Simulation summary

We ran r2SCAN+rVV10 on BaCu2GeSe4 [P3121] and found that its magnetic moment is 0.0 μ_B/atom.

When Sb8S3 [R-3m] is calculated with optB86b-vdW, the magnetic moment is 0.0 μ_B/atom.

We ran r2SCAN+U on NiGa2O4 [Imma] and found that its magnetic moment is 0.0 μ_B/atom.

We ran r²SCAN on rhodium diarsenide [P21/c] and found that its magnetic moment is 0.0 μ_B/atom.

When Mg5ZnO6 [C2/m] is calculated with r²SCAN, the magnetic moment is 0.0 μ_B/atom.

When Sr2Ga2S5 [P-3m1] is calculated with rev-vdW-DF2, the magnetic moment is 0.0 μ_B/atom.

We ran r2SCAN+rVV10 on CdSbS2Cl [Pnma] and found that its magnetic moment is 0.0 μ_B/atom.

We ran r²SCAN on Ge3Te4 [Cmmm] and found that its magnetic moment is 0.0 μ_B/atom.

When MgNiSi2 [Cmcm] is calculated with r²SCAN, the magnetic moment is 0.0 μ_B/atom.

We ran HSE06+D3 on ScInS3 [Cmc21] and found that its magnetic moment is 0.0 μ_B/atom.

When SrAs2O6 [P-31m] is calculated with r²SCAN, the magnetic moment is 0.0 μ_B/atom.

We ran r2SCAN+U+rVV10 on MnGaO3F [Imma] and found that its magnetic moment is 0.0 μ_B/atom.

When Ba3SrO4 [Pm-3m] is calculated with r2SCANh, the magnetic moment is 0.0 μ_B/atom.

We ran r²SCAN on NbW4Si10 [I4/mmm] and found that its magnetic moment is 0.0 μ_B/atom.

We ran r²SCAN on NaAu3O4 [Pm-3n] and found that its magnetic moment is 0.0 μ_B/atom.

When Y6TaO12 [R-3] is calculated with r2SCAN+rVV10, the magnetic moment is 0.1 μ_B/atom.